Computed values

formula  case  functional  remark  result
densified SiO$_{2}$ glass  one triplet O2 molecule, at the limiting constriction of one model cell, a ring with 10 Si and 10 O, centered 1.98 Å from the closest atom of the gas-free glass, tightest contact O–O at 2.37 Å  PBE0-D3(BJ) on r2SCAN+rVV10 geometries  not checked against measurements; the glass is a bond-switching model; the search can miss sites where the gas takes an electron or reacts  activation energy of permeability (peak of the lowest-barrier path across the glass, gas-phase reference) 1.76 eV; diffusion barrier (highest point on the lowest-barrier path through the glass, relative to the lowest-energy site) 1.73 eV
Si$_{27}$C$_{18}$O$_{45}$H$_{54}$ supercell representing low-k OSG (SiCOH) with 2 terminal methyls per 3 Si  one Ar atom, one amorphous cell, at the diffusion path's bottleneck, nearest atom 1.8 Å from its center in the gas-free matrix, minimum penetrant–matrix distance Ar–H 2.74 Å  r2SCAN+rVV10  not checked against measurements; the glass is a bond-switching model  activation energy of permeability (peak of the lowest-barrier path across the glass, gas-phase reference) 0.09 eV; diffusion barrier (highest point on the lowest-barrier path through the glass, relative to the lowest-energy site) 0.33 eV; ZPE correction to the permeation barrier 0.01 eV